DFT results

| Compound | System | Theory | Remark | Result |
|---|---|---|---|---|
| Si(100)-(2×1), with one Cl on each dimer atom | reaction RuCp2 → Ru(C5H5)* + C5H5* (opening one of the surface's Si-Si bonds; RuCp2 = bis(cyclopentadienyl)ruthenium), 1.18 nm² cell | r2SCAN+rVV10 | - | Ru–Si bond length of the newly formed bond in the product 2.47 angstrom; C–Si bond length of the newly formed bond in the product 1.92 angstrom |
| H-terminated Si0.5Ge0.5(100)-(2×1) (one H per dimer atom) | reaction Si-H* + RuCp2 → Si-Ru(C5H5)* + CpH (with further changes of bonds; RuCp2 = bis(cyclopentadienyl)ruthenium), surface cell area 1.22 nm² | r2SCAN+rVV10 | one random arrangement of the alloy; other bonds change too | Ru–Si bond length of the newly formed bond in the product 2.32 angstrom |